DFT results

AgRbSiBr6 (No. 149); PBEsol; compression modulus 14 GPa